SrZnIn (C2/m, monoclinic); DFT (PBEsol); average Sr-site bond length (16 nearest neighbors) 3.584 Å